According to HSE06, intermetallic Cu₂Sn₃ (P3̄m1) (remark: without LO-TO splitting) has a maximum zone-center phonon frequency (no LO-TO splitting) of 152 cm⁻¹.